First-principles data

Within LAK on r²SCAN geometries, an In atom (neighbours O at 2.13, 2.14, 2.17 and 2.38 Å; nearest metal Zn at 3.06 Å; 2.32 Å from the defect) with the most spin in its sphere at an O vacancy holding one H (charge 0; as H on metal; the missing O was bonded to 2 In and 2 Zn; nearest metals Zn at 1.9 Å, In at 2.3 Å, In at 2.3 Å, Zn at 2.5 Å and Zn at 3.1 Å) in amorphous In-Ga-Zn oxide (In:Ga:Zn = 3:1:1) (remark: not checked against measurements; a learned potential made the glass; it may ionize in a larger cell; the isotropic part lacks core polarization; this form is never the stable one in HSE06) is found to have an isotropic ¹¹⁵In HFCC of 4819 MHz, a ¹¹⁵In hyperfine coupling tensor principal component (smallest in magnitude) of 4733 MHz, an A_mid(¹¹⁵In) (hyperfine principal value of intermediate magnitude) of 4738 MHz and a largest-magnitude eigenvalue of the In-115 hyperfine matrix of 4988 MHz.

Within DFT (r2SCAN), an In atom (neighbours O at 2.06, 2.11, 2.13, 2.25, 2.29 and 2.62 Å; nearest metal Ga at 2.92 Å; 5.06 Å from the defect) at an O vacancy holding one H (charge 0; as H on metal; the missing O was bonded to 2 Ga and 2 Zn; nearest metals Ga at 1.8 Å, Zn at 1.8 Å, Zn at 2.5 Å, Ga at 2.6 Å and Zn at 3.3 Å) in amorphous multicomponent oxide with In, Ga and Zn cations in a mole ratio of 1:1:4 (remark: not checked against measurements; a learned potential made the glass; it may ionize in a larger cell; this method's Ga and In couplings were 30 to 70% too small in two measured radicals; the isotropic part lacks core polarization; this form is never the stable one in HSE06) is found to have an isotropic ¹¹⁵In HFCC of 89.1 MHz, a ¹¹⁵In hyperfine coupling tensor principal component (smallest in magnitude) of 87.7 MHz, an A_mid(¹¹⁵In) (hyperfine principal value of intermediate magnitude) of 87.8 MHz and a largest-magnitude eigenvalue of the In-115 hyperfine matrix of 91.9 MHz.

An In atom (neighbours O at 2.07, 2.08, 2.11 and 2.12 Å; nearest metal Zn at 2.91 Å; 4.34 Å from the defect) at an O vacancy with one H 3.6 Å away (charge 0; as H on metal; the missing O was bonded to 1 In, 1 Ga and 2 Zn; the metals nearest to the vacant site are In at 2.0 Å, In at 2.0 Å, Zn at 2.1 Å, Ga at 2.6 Å and Zn at 3.3 Å) in amorphous In-Ga-Zn oxide (In:Ga:Zn = 1:1:2) was studied in HSE06 on r²SCAN geometries (remark: not checked against measurements; a learned potential made the glass; it may ionize in a larger cell; this method's Ga and In couplings were 30 to 70% too small in two measured radicals; the isotropic part lacks core polarization; this form is never the stable one in HSE06), where its isotropic ¹¹⁵In HFCC equals 147 MHz, its ¹¹⁵In hyperfine coupling tensor principal component (smallest in magnitude) equals 145 MHz, its A_mid(¹¹⁵In) (hyperfine principal value of intermediate magnitude) equals 146 MHz and its largest-magnitude eigenvalue of the In-115 hyperfine matrix equals 150 MHz.

An In atom (neighbours O at 2.07, 2.15, 2.19, 2.19, 2.20 and 2.48 Å; nearest metal Zn at 2.91 Å; 5.59 Å from the defect) at an O vacancy with one H 2.7 Å away (charge 0; as H on metal; the missing O was bonded to 2 In and 2 Zn; the metals nearest to the vacant site are In at 2.0 Å, Zn at 2.0 Å, In at 2.2 Å, Zn at 2.7 Å and Ga at 3.6 Å) in amorphous multicomponent oxide with In, Ga and Zn cations in a mole ratio of 5:1:6 was studied in HSE06 on r²SCAN geometries (remark: not checked against measurements; a learned potential made the glass; this method's Ga and In couplings were 30 to 70% too small in two measured radicals; the isotropic part lacks core polarization; this form is never the stable one in HSE06), where its isotropic ¹¹⁵In HFCC equals 43.7 MHz, its ¹¹⁵In hyperfine coupling tensor principal component (smallest in magnitude) equals 40.6 MHz, its A_mid(¹¹⁵In) (hyperfine principal value of intermediate magnitude) equals 40.9 MHz and its largest-magnitude eigenvalue of the In-115 hyperfine matrix equals 49.7 MHz.

An In atom (neighbours O at 2.06, 2.07, 2.15, 2.27 and 2.36 Å; nearest metal Zn at 3.05 Å; 5.45 Å from the defect) at an O vacancy holding one H (charge 0; as H on metal; the missing O was bonded to 2 In, 1 Ga and 1 Zn; nearest metals In at 2.1 Å, Zn at 2.2 Å, In at 2.3 Å, Ga at 3.2 Å and Ga at 3.4 Å) in amorphous phase of InGaZnO4 (270 K/ps quench) was studied in HSE06 on r²SCAN geometries (remark: not checked against measurements; a learned potential made the glass; it may ionize in a larger cell; this method's Ga and In couplings were 30 to 70% too small in two measured radicals; the isotropic part lacks core polarization; this form is never the stable one in HSE06), where its isotropic ¹¹⁵In HFCC equals 79.0 MHz, its ¹¹⁵In hyperfine coupling tensor principal component (smallest in magnitude) equals 78.0 MHz, its A_mid(¹¹⁵In) (hyperfine principal value of intermediate magnitude) equals 78.0 MHz and its largest-magnitude eigenvalue of the In-115 hyperfine matrix equals 81.0 MHz.

Within LAK on r²SCAN geometries, an In atom (neighbours O at 2.09, 2.15, 2.17, 2.18, 2.20 and 2.30 Å; nearest metal In at 3.04 Å; 4.76 Å from the defect) at an O vacancy (charge +1; the missing O was bonded to 3 Ga; nearest metals Ga at 1.6 Å, Ga at 1.8 Å, Ga at 2.1 Å, In at 3.1 Å and Ga at 3.6 Å) in indium gallium oxide (amorphous, 1 In per 2 Ga) (remark: not checked against measurements; a learned potential made the glass; it may ionize in a larger cell; the isotropic part lacks core polarization; this form is never the stable one in HSE06) is found to have an isotropic ¹¹⁵In HFCC of 84.0 MHz, a ¹¹⁵In hyperfine coupling tensor principal component (smallest in magnitude) of 82.0 MHz, an A_mid(¹¹⁵In) (hyperfine principal value of intermediate magnitude) of 83.0 MHz and a largest-magnitude eigenvalue of the In-115 hyperfine matrix of 87.0 MHz.

Within LAK on r²SCAN geometries, an In atom (neighbours O at 2.05, 2.22, 2.29, 2.36, 2.42 and 2.51 Å; nearest metal Zn at 3.04 Å; 2.57 Å from the defect) with the most spin in its sphere at an O vacancy holding one H (charge 0; as H on metal; the missing O was bonded to 4 In; nearest metals In at 2.1 Å, In at 2.1 Å, In at 2.1 Å, In at 2.6 Å and In at 2.9 Å) in amorphous multicomponent oxide with In, Ga and Zn cations in a mole ratio of 3:2:1 (remark: not checked against measurements; a learned potential made the glass; it may ionize in a larger cell; the isotropic part lacks core polarization; this form is never the stable one in HSE06) is found to have an isotropic ¹¹⁵In HFCC of 2659 MHz, a ¹¹⁵In hyperfine coupling tensor principal component (smallest in magnitude) of 2594 MHz, an A_mid(¹¹⁵In) (hyperfine principal value of intermediate magnitude) of 2595 MHz and a largest-magnitude eigenvalue of the In-115 hyperfine matrix of 2787 MHz.

Within DFT (r2SCAN), an In atom (neighbours O at 2.12, 2.14, 2.18, 2.21, 2.22 and 2.29 Å; nearest metal In at 3.00 Å; 4.63 Å from the defect) at an O vacancy with one H 3.3 Å away (charge 0; as H on metal; the missing O was bonded to 3 In; the metals nearest to the vacant site are In at 1.6 Å, In at 2.1 Å, In at 2.4 Å, In at 3.1 Å and In at 3.8 Å) in amorphous form of In2O3 (remark: not checked against measurements; a learned potential made the glass; this method's Ga and In couplings were 30 to 70% too small in two measured radicals; the isotropic part lacks core polarization; this form is never the stable one in HSE06) is found to have an isotropic ¹¹⁵In HFCC of 93.0 MHz, a ¹¹⁵In hyperfine coupling tensor principal component (smallest in magnitude) of 89.0 MHz, an A_mid(¹¹⁵In) (hyperfine principal value of intermediate magnitude) of 89.0 MHz and a largest-magnitude eigenvalue of the In-115 hyperfine matrix of 102 MHz.

An In atom (neighbours O at 2.03, 2.12, 2.20, 2.22 and 2.25 Å; nearest metal Zn at 3.14 Å; 2.03 Å from the defect) at an O vacancy with one H 2.4 Å away (charge 0; as H on metal; the missing O was bonded to 2 In, 1 Ga and 1 Zn; the metals nearest to the vacant site are In at 2.0 Å, In at 2.0 Å, In at 2.6 Å, In at 3.3 Å and Ga at 3.5 Å) in amorphous In-Ga-Zn oxide (In:Ga:Zn = 5:1:3) was studied in DFT (r2SCAN) (remark: not checked against measurements; a learned potential made the glass; the structure isn't a minimum in HSE06; it may ionize in a larger cell; this method's Ga and In couplings were 30 to 70% too small in two measured radicals; the isotropic part lacks core polarization; this form is never the stable one in HSE06), where its isotropic ¹¹⁵In HFCC equals 933 MHz, its ¹¹⁵In hyperfine coupling tensor principal component (smallest in magnitude) equals 899 MHz, its A_mid(¹¹⁵In) (hyperfine principal value of intermediate magnitude) equals 903 MHz and its largest-magnitude eigenvalue of the In-115 hyperfine matrix equals 997 MHz.

An In atom (neighbours O at 2.07, 2.15, 2.18, 2.20, 2.27 and 2.28 Å; nearest metal Ga at 3.20 Å; 6.24 Å from the defect) at an O vacancy holding one H (charge 0; as H on metal; the missing O was bonded to 3 In and 1 Ga; nearest metals Ga at 2.1 Å, In at 2.5 Å, In at 2.7 Å, In at 3.2 Å and In at 3.2 Å) in indium gallium oxide (amorphous, 1 In per 1 Ga) was studied in LAK on r²SCAN geometries (remark: not checked against measurements; a learned potential made the glass; the isotropic part lacks core polarization; this form is never the stable one in HSE06), where its isotropic ¹¹⁵In HFCC equals 81.0 MHz, its ¹¹⁵In hyperfine coupling tensor principal component (smallest in magnitude) equals 80.0 MHz, its A_mid(¹¹⁵In) (hyperfine principal value of intermediate magnitude) equals 80.0 MHz and its largest-magnitude eigenvalue of the In-115 hyperfine matrix equals 84.0 MHz.

Within HSE06 on r²SCAN geometries, an In atom (neighbours O at 2.14, 2.19, 2.23 and 2.42 Å; nearest metal Zn at 3.07 Å; 2.22 Å from the defect) with the most spin in its sphere at an O vacancy holding one H (charge 0; as H on metal; the missing O was bonded to 3 In; nearest metals In at 2.1 Å, In at 2.2 Å, In at 2.8 Å, In at 3.5 Å and Zn at 3.6 Å) in indium zinc oxide (amorphous, 1 In per 5 Zn) (remark: not checked against measurements; a learned potential made the glass; it may ionize in a larger cell; this method's Ga and In couplings were 30 to 70% too small in two measured radicals; the isotropic part lacks core polarization; this form is never the stable one in HSE06) is found to have an isotropic ¹¹⁵In HFCC of 6745 MHz, a ¹¹⁵In hyperfine coupling tensor principal component (smallest in magnitude) of 6660 MHz, an A_mid(¹¹⁵In) (hyperfine principal value of intermediate magnitude) of 6664 MHz and a largest-magnitude eigenvalue of the In-115 hyperfine matrix of 6912 MHz.

Within LAK on r²SCAN geometries, an In atom (neighbours O at 2.08, 2.09, 2.10 and 2.18 Å; nearest metal Ga at 2.96 Å; 1.67 Å from the defect) with the most spin in its sphere at an O vacancy with one H 4.0 Å away (charge 0; as H on metal; the missing O was bonded to 2 In and 2 Ga; the metals nearest to the vacant site are In at 1.7 Å, Zn at 1.8 Å, Ga at 2.2 Å, Ga at 3.2 Å and Ga at 3.6 Å) in amorphous In-Ga-Zn oxide (In:Ga:Zn = 2:3:1) (remark: not checked against measurements; a learned potential made the glass; it may ionize in a larger cell; the isotropic part lacks core polarization; this form is never the stable one in HSE06) is found to have an isotropic ¹¹⁵In HFCC of 1644 MHz, a ¹¹⁵In hyperfine coupling tensor principal component (smallest in magnitude) of 1565 MHz, an A_mid(¹¹⁵In) (hyperfine principal value of intermediate magnitude) of 1572 MHz and a largest-magnitude eigenvalue of the In-115 hyperfine matrix of 1795 MHz.

Within LAK on r²SCAN geometries, an In atom (neighbours O at 2.06, 2.14, 2.18 and 2.24 Å; nearest metal In at 3.29 Å; 1.95 Å from the defect) with the most spin in its sphere at an O vacancy with one H 2.5 Å away (charge 0; as H on metal; the missing O was bonded to 3 In and 1 Zn; the metals nearest to the vacant site are In at 2.0 Å, In at 2.4 Å, In at 2.5 Å, In at 2.5 Å and Zn at 3.7 Å) in amorphous In-Zn oxide (In:Zn = 5:1) (remark: not checked against measurements; a learned potential made the glass; it may ionize in a larger cell; the isotropic part lacks core polarization; this form is never the stable one in HSE06) is found to have an isotropic ¹¹⁵In HFCC of 3497 MHz, a ¹¹⁵In hyperfine coupling tensor principal component (smallest in magnitude) of 3402 MHz, an A_mid(¹¹⁵In) (hyperfine principal value of intermediate magnitude) of 3407 MHz and a largest-magnitude eigenvalue of the In-115 hyperfine matrix of 3682 MHz.

Within LAK on r²SCAN geometries, an In atom (neighbours O at 2.04, 2.07, 2.13 and 2.15 Å; nearest metal Zn at 3.14 Å; 2.51 Å from the defect) at an O vacancy with one H 4.2 Å away (charge 0; as H on metal; the missing O was bonded to 1 In and 2 Ga; the metals nearest to the vacant site are In at 1.9 Å, Zn at 2.0 Å, In at 2.4 Å, In at 2.5 Å and Ga at 3.4 Å) in amorphous In-Ga-Zn oxide (In:Ga:Zn = 4:1:1) (remark: not checked against measurements; a learned potential made the glass; the structure isn't a minimum in HSE06; the isotropic part lacks core polarization; this form is never the stable one in HSE06) is found to have an isotropic ¹¹⁵In HFCC of -70.4 MHz, a ¹¹⁵In hyperfine coupling tensor principal component (smallest in magnitude) of -59.1 MHz, an A_mid(¹¹⁵In) (hyperfine principal value of intermediate magnitude) of -74.2 MHz and a largest-magnitude eigenvalue of the In-115 hyperfine matrix of -77.8 MHz.

An In atom (neighbours O at 2.06, 2.11, 2.15, 2.16 and 2.25 Å; nearest metal Zn at 3.07 Å; 4.35 Å from the defect) at an O vacancy with one H 3.7 Å away (charge 0; as H on metal; the missing O was bonded to 3 Ga; the metals nearest to the vacant site are Ga at 1.5 Å, Zn at 2.1 Å, Ga at 2.6 Å, Ga at 3.1 Å and In at 4.0 Å) in amorphous multicomponent oxide with In, Ga and Zn cations in a mole ratio of 1:4:1 was studied in HSE06 on r²SCAN geometries (remark: not checked against measurements; a learned potential made the glass; this method's Ga and In couplings were 30 to 70% too small in two measured radicals; the isotropic part lacks core polarization; this form is never the stable one in HSE06), where its isotropic ¹¹⁵In HFCC equals 46.3 MHz, its ¹¹⁵In hyperfine coupling tensor principal component (smallest in magnitude) equals 43.9 MHz, its A_mid(¹¹⁵In) (hyperfine principal value of intermediate magnitude) equals 44.5 MHz and its largest-magnitude eigenvalue of the In-115 hyperfine matrix equals 50.4 MHz.

Within LAK on r²SCAN geometries, an In atom (neighbours O at 2.14, 2.14, 2.16, 2.21, 2.22 and 2.25 Å; nearest metal In at 2.99 Å; 2.77 Å from the defect) at an O vacancy with one H 3.9 Å away (charge 0; as H on metal; the missing O was bonded to 1 In and 2 Ga; the metals nearest to the vacant site are Ga at 1.4 Å, In at 2.2 Å, In at 2.5 Å, In at 2.6 Å and In at 3.6 Å) in indium gallium oxide (amorphous, 3 In per 1 Ga) (remark: not checked against measurements; a learned potential made the glass; the isotropic part lacks core polarization; this form is never the stable one in HSE06) is found to have an isotropic ¹¹⁵In HFCC of 45.1 MHz, a ¹¹⁵In hyperfine coupling tensor principal component (smallest in magnitude) of 41.8 MHz, an A_mid(¹¹⁵In) (hyperfine principal value of intermediate magnitude) of 42.4 MHz and a largest-magnitude eigenvalue of the In-115 hyperfine matrix of 51.0 MHz.

Within LAK on r²SCAN geometries, an In atom (neighbours O at 2.09, 2.14, 2.20, 2.26, 2.31 and 2.33 Å; H at 2.17 Å; nearest metal Ga at 2.92 Å; 2.17 Å from the defect) at an O vacancy with one H 3.3 Å away (charge 0; as H on metal; the missing O was bonded to 3 Ga; the metals nearest to the vacant site are Ga at 1.4 Å, Ga at 1.8 Å, Ga at 2.2 Å, Ga at 3.2 Å and Ga at 3.6 Å) in amorphous In-Ga oxide (In:Ga = 1:5) (remark: not checked against measurements; a learned potential made the glass; the isotropic part lacks core polarization; this form is never the stable one in HSE06) is found to have an isotropic ¹¹⁵In HFCC of 72.0 MHz, a ¹¹⁵In hyperfine coupling tensor principal component (smallest in magnitude) of 69.0 MHz, an A_mid(¹¹⁵In) (hyperfine principal value of intermediate magnitude) of 69.3 MHz and a largest-magnitude eigenvalue of the In-115 hyperfine matrix of 77.7 MHz.

Within HSE06 on r²SCAN geometries, an In atom (neighbours O at 2.13, 2.13, 2.14, 2.28 and 2.31 Å; nearest metal Zn at 2.97 Å; 2.2 Å from the defect) at an O vacancy with one H 2.0 Å away (charge 0; as H on metal; the missing O was bonded to 2 In and 2 Zn; the metals nearest to the vacant site are Zn at 1.9 Å, In at 2.0 Å, In at 2.2 Å, Zn at 3.0 Å and Zn at 3.3 Å) in indium zinc oxide (amorphous, 1 In per 2 Zn) (remark: not checked against measurements; a learned potential made the glass; it may ionize in a larger cell; this method's Ga and In couplings were 30 to 70% too small in two measured radicals; the isotropic part lacks core polarization; this form is never the stable one in HSE06) is found to have an isotropic ¹¹⁵In HFCC of 669 MHz, a ¹¹⁵In hyperfine coupling tensor principal component (smallest in magnitude) of 639 MHz, an A_mid(¹¹⁵In) (hyperfine principal value of intermediate magnitude) of 640 MHz and a largest-magnitude eigenvalue of the In-115 hyperfine matrix of 728 MHz.